Calculations on NiSO4 in Cmcm with r²SCAN+rVV10 yield a total magnetic moment per atom of 0.0 μB/atom.
With r²SCAN, we obtain for L12 Zr3Al an elongation of the equilibrium crystal shape of 1, an ECS flatness of 1, a fraction of the Wulff shape covered by the predominant {hkl} family of 30 %, an average surface energy of the equilibrium crystal shape of 1.862 J/m2, a formation energy of a 5 nm nanoparticle of -0.007 eV atom⁻¹ and an equilibrium morphology sphericity of 0.97.
Calculations on LiCr(CO3)2 in R-3 with r²SCAN+U (on a learned potential's structures, which DFT didn't relax again where its forces were small, with any size correction from that potential's own relaxations) yield an interstitial Cu migration barrier along the lowest-energy path of 0.707 eV.
Calculations on DyPdGa in Pnma with r²SCAN yield an average volume per atom of 19 A^3/atom.